Calculated properties

LaPt2GaSi [P4/nmm, no. 129]; r2SCAN; permittivity at 633 nm (ε1) -3.2; permittivity at 633 nm (ε2) 12